Crystal & Symmetry & Case & Theory & Result \\
\hline
EuB3O6 & C2/c & neutral O vacancy (site 2 of 3), 40-atom cell & r2SCAN & near-Fermi-level density of states (DOS, window half-width ≈ 0.4 eV) 0.239 states/eV per atom; spin polarisation near the Fermi level 100 %; total magnetization of the cell 26 μB; highest spin moment of any atom 6.257 μB \\
cubic Cu$_{4}$AgCa & #216 & Na at the Ca position (Na$_{\mathrm{Ca}}$), 1-in-4 replacement & PBEsol & near-Fermi-level density of states (DOS, window half-width ≈ 0.4 eV) 0.353 states/eV per atom \\
tetragonal Ti$_{5}$HfN$_{6}$ & #123 & - & r2SCAN+SOC & near-Fermi-level density of states (DOS, window half-width ≈ 0.4 eV) 0.406 states/eV per atom \\
orthorhombic Zr$_{4}$CO & #30 & neutral Zr vacancy defect (Vac$_{\mathrm{Zr}}$) (next to 1 C and 2 O), supercell of 24 atoms & HISS & near-Fermi-level density of states (DOS, window half-width ≈ 0.4 eV) 0.463 states/eV per atom \\